Compound; Symmetry; System; Theory; Result
tetragonal NbAl3; I4/mmm; Pt-for-Al substitution (Pt_Al), most favorable crystallographically distinct site; DFT (r2SCAN); "Bader charge on Pt -3.17 e; Pt site moment, m(Pt) 0 μB; V_rel 1.5 Å³; closest Pt-Al contact 2.64 Å; closest Pt-Nb contact 2.96 Å"
NbSi2; P6222; Pt on Si's site; DFT (r2SCAN); "Bader charge on Pt -1.32 e; Pt site moment, m(Pt) 0 μB; V_rel 5.6 Å³; closest Pt-Si contact 2.53 Å; closest Pt-Nb contact 2.71 Å"
hexagonal TiB2; P6/mmm; interstitial Pt diffusion; DFT (r2SCAN); "net Bader charge of the Pt atom in the transition state -1.07 e; local magnetic moment on Pt in the transition state 0 μB; transition-state relaxation volume 27.3 Å³; minimum Pt-B distance at the transition state 1.98 Å; minimum Pt-Ti distance at the transition state 2.12 Å"
hydroxylated α-Al2O3(0001), with 15.3 bridging OH per nm²; -; "Pt atom (in a molecule with no bond to the surface; bonded to 8 C) of intact adsorbed Pt(MeCp)Me3, coverage 0.73 per nm²"; r²SCAN on r²SCAN+rVV10 geometries; "ground-state q_Bader(Pt) 0.47 e; net Bader charge of the core-ionized platinum atom, core-hole charge included 0.44 e; change in adsorbate Bader electron population from the ground state to the core-hole state (overestimates electron transfer) 0.06"